Calculated properties

Task: estimate the hybrid DFT (HSE06) result for tetragonal TaKFr2Te4 in I-42m.
Answer: calculated smallest direct gap 2.11 eV, calculated band gap with SOC 1.95 eV and calculated smallest direct gap including spin–orbit coupling (SOC) 1.95 eV

Q: What does r²SCAN+rVV10 shifted to the HSE06 gap give for rhombohedral In2HoCsBr6 in R3 (remark: 4f levels left out)?
A: The lowest photon energy with direct absorption coefficient α_dir ≥ 1 μm⁻¹ is 4.08 eV, the calculated absorption onset energy minus bandgap is 0.23 eV, the lowest photon energy with direct absorption coefficient α_dir ≥ 10 μm⁻¹ is 4.08 eV, the absorption coefficient at 589 nm from direct transitions is 0.00 per μm and the photovoltaic efficiency limit of a 0.5 μm film from direct optical transitions is 0.0 %.